DFT results

VWNbRu (F-43m); DFT-PBEsol; formation enthalpy -0.08 eV/atom
SrCu2S2 (I4/mmm); PBEsol+D3; computed band-gap energy 0.90 eV
MgSnP2 (I-42d), uniaxial strain ε = +3.6% along [110]; DFT-r2SCAN; min. optical phonon freq. at Γ (imag. as negative) 92.37 cm^-1; mean electronic dielectric constant ε∞ 8.183; n∞ (orientational average) 2.861
In2Ga2S2TeSe (Pm); DFT-PBEsol; average nearest-neighbor distance around Te (CN = 3) 2.706 Å